| Compound | Symmetry | Case | Theory | Heat-carrier mean free path (median) [nm] | Median heat-carrier speed [km s⁻¹] | Median lifetime of heat-carrying phonons [ps] |
|---|---|---|---|---|---|---|
| K2PdF4 | C2/m | at 300 K | DFT (r2SCAN) | 9.1 | 2.0 | 3.9 |
| NiV(PO4)2 | P21/m | at 600 K | r²SCAN+U | 24 | 3.6 | 6.4 |
| ilmenite-type NiTiO$_3$ | - | 300 K | r²SCAN+U | 66 | 4.1 | 12 |
| BaCa2As2 | P-3m1 | at 300 K | r²SCAN+rVV10 | 35 | 2.2 | 14 |
| barium bismuth nitride (Ba$_3$BiN) | P6$_3$/mmc, No. 194 | 300 K | r²SCAN+rVV10 | 8.8 | 1.8 | 5.9 |
| B2 Ni3 O6 | Pnnm, No. 58 | 600 K | r²SCAN+U | 19 | 3.9 | 5.0 |
| MnInHfS3 | Cmcm | at 300 K | DFT (r2SCAN) | 2.8 | 1.6 | 1.9 |
| Hf2ZrS6 | C2/m | at 300 K | r²SCAN+rVV10 | 120 | 3.1 | 44 |